CoFe3Mn3(11-20) slab (R3m, rhombohedral), 6.1 Å thick layer by r²SCAN (remark: not the ground state) -> surface energy 1.9 J/m²
TiGaAl (I41/amd), (001) surface, 12.0 Å film by r2SCAN+SOC -> surface energy 1.8 J/m²
RhPt (P4/nmm), (101) surface, 10.2 Å film by HSE06 (remark: doubtful: it includes the strain energy of another functional's geometry) -> surface energy 2.2 J/m²
C4Sc2Zr3(001) slab (C2/m, monoclinic), 14.1 Å thick layer by r²SCAN -> surface energy 1.5 J/m²